DFT results

Q: What does MS0 give for MgZrPt in P-62m?
A: The D(E) averaged from about 0.2 eV below to about 0.2 eV above E_F is 0.754 states/eV per atom.